formula	symmetry	method	result
PbSrF<sub>4</sub>	P4/mmm, #123	r2SCAN	mean Sr Bader volume 16.6 Å^3; mean Pb Bader volume 20.8 Å^3; mean F Bader volume 15.4 Å^3
Li<sub>4</sub>NAt	Pbcm, #57	r2SCAN	mean Li Bader volume 4.2 Å^3; mean N Bader volume 38.8 Å^3; mean At Bader volume 57.6 Å^3